Simulation summary

According to transition-state theory on r²SCAN+rVV10, the reaction Ta(NMe2)5 → C10H29N5Ta* + H* (by C-H scission; Ta(NMe2)5 = pentakis(dimethylamido)tantalum) at a full inhibitor layer of aniline (bound by aniline → C6H6N* + ½ H2; 1.9 per nm²), less one molecule per cell, on clean (0001) surface of ruthenium (1.57 nm² surface unit cell, gas-phase pressure of 10 Pa) (remark: not checked against measurements; assumes that the H is carried off; with estimated vibrations) has a log10 of the net rate per site in s⁻¹ at 150 °C, ignoring competing reactions of 4.1, a log10 of the net rate per site in s⁻¹ at 250 °C, ignoring competing reactions of 3.7 and a log10 of the net rate per site in s⁻¹ at 350 °C, ignoring competing reactions of 2.3.

According to transition-state theory on rev-vdW-DF2//r²SCAN+rVV10, the reaction [C2H3O2]* + MoOF4 → F* + [C2H3O2]MoOF3* at a full inhibitor layer of acetic acid (bound by AcOH + OH* → C2H3O2* + H2O; 5.4 per nm²), less one molecule per cell, on amorphous Al2O3 with 7.2 OH per 100 Å² of surface (1.11 nm² surface unit cell, gas-phase pressure of 10 Pa) (remark: not checked against measurements; an unconfirmed saddle; in the adsorbed product the ligand only bridges to the surface; one patch of a glass that a learned potential made; the product can fall back, so it assumes a further step that takes 1 s; the reference layer relaxed to a lower form; the slab has a lower form; with estimated vibrations) has a log10 of the net rate per site in s⁻¹ at 250 °C, ignoring competing reactions of -9.2, a log10 of the net rate per site in s⁻¹ at 400 °C, ignoring competing reactions of -10.3 and a log10 of the net rate per site in s⁻¹ at 550 °C, ignoring competing reactions of -11.0.

According to transition-state theory on optB88-vdW//r²SCAN+rVV10, the reaction O-H* + MoO2Cl2 → O-MoO2Cl* + HCl at a full inhibitor layer of benzotriazole (bound by benzotriazole + OH* → C6H4N3* + H2O; 2.1 per nm²) on amorphous SiO2 with 4.1 OH per nm² (1.45 nm² cell, gas at 10 Pa) (remark: not checked against measurements; one patch of a glass that a learned potential made; the slab has a lower form; with estimated vibrations) has a log10 of the net rate per site in s⁻¹ at 250 °C, ignoring competing reactions of -1.9, a log10 of the net rate per site in s⁻¹ at 400 °C, ignoring competing reactions of -1.5 and a log10 of the net rate per site in s⁻¹ at 550 °C, ignoring competing reactions of -1.3.

At the transition-state theory on r²SCAN+rVV10 level, the reaction Ru(EtCp)2 → C14H17Ru* + H* (by C-H scission; Ru(EtCp)2 = bis(ethylcyclopentadienyl)ruthenium) at a full inhibitor layer of 3-hexyne (bound by hexyne → C6H9* + ½ H2; 3.4 per nm²) on clean (110) surface of tungsten (1.48 nm² surface unit cell, gas-phase pressure of 10 Pa) (remark: not checked against measurements; an unconfirmed saddle; assumes that the H is carried off; with estimated vibrations) shows a log10 of the net rate per site in s⁻¹ at 150 °C, ignoring competing reactions of -13.0, a log10 of the net rate per site in s⁻¹ at 250 °C, ignoring competing reactions of -10.9 and a log10 of the net rate per site in s⁻¹ at 350 °C, ignoring competing reactions of -9.4.

At the transition-state theory on r²SCAN+rVV10 level, the reaction Ru(tmm)(CO)3 → Ru(tmm)(CO)2* + CO* (Ru(tmm)(CO)3 = tricarbonyl(trimethylenemethane)ruthenium) at a full inhibitor layer of butylamine (bound by BuNH2 → C4H10N* + ½ H2; 6.1 per nm²) on bare Cu(111) (1.48 nm² cell, gas at 10 Pa) (remark: not checked against measurements; a surface atom is drawn up, over an unknown barrier; from a constrained structure, not a true saddle; the final products' energy is unknown; with estimated vibrations) shows a log10 of the net rate per site in s⁻¹ at 150 °C, ignoring competing reactions of -54.9, a log10 of the net rate per site in s⁻¹ at 250 °C, ignoring competing reactions of -44.5 and a log10 of the net rate per site in s⁻¹ at 350 °C, ignoring competing reactions of -37.4.

According to transition-state theory on optB88-vdW//r²SCAN+rVV10, the reaction RuO4 → RuO4* (in which the surface's Si-N bond parts) at a full inhibitor layer of butyltrihydroxysilane (bound by Si(nBu)(OH)3 + NH2* → SiC4H11O3* + NH3; 3.4 per nm²), less one molecule per cell, on amorphous Si3N4 with 4.3 NH2 and 4.3 NH per nm² (1.16 nm² cell, gas at 10 Pa) (remark: not checked against measurements; a structure isn't fully relaxed; from a constrained structure, not a true saddle; its edge-sharing tetrahedra may be unusually reactive; one patch of a glass that a learned potential made; other bonds change too; the final products' energy is unknown; the reference layer relaxed to a lower form; the slab has a lower form; with estimated vibrations) has a log10 of the net rate per site in s⁻¹ at 150 °C, ignoring competing reactions of -43.5, a log10 of the net rate per site in s⁻¹ at 250 °C, ignoring competing reactions of -35.0 and a log10 of the net rate per site in s⁻¹ at 350 °C, ignoring competing reactions of -29.3.

According to transition-state theory on r²SCAN+rVV10, the reaction O-[C3H9Si]* + Hf(OtBu)4 → O-Hf(OtBu)3* + [C3H9Si]OtBu (Hf(OtBu)4 = tetrakis(tert-butoxo)hafnium) at a full inhibitor layer of (dimethylamino)trimethylsilane (bound by SiMe3(NMe2) + H* → SiC3H9* + C2H7N; 2.5 per nm²) on amorphous HfO2 with 6.7 OH per nm² (1.19 nm² cell, gas at 10 Pa) (remark: not checked against measurements; crowded by its periodic images; one patch of a glass that a learned potential made; with estimated vibrations) has a log10 of the net rate per site in s⁻¹ at 150 °C, ignoring competing reactions of -21.5, a log10 of the net rate per site in s⁻¹ at 250 °C, ignoring competing reactions of -19.0 and a log10 of the net rate per site in s⁻¹ at 350 °C, ignoring competing reactions of -17.3.